DFT results

With DFT-PBEsol, we obtain for a substitutional mercury impurity in hcp aluminum (on 1 of 48 sublattice sites) a ΔE_sub of 0.5 eV.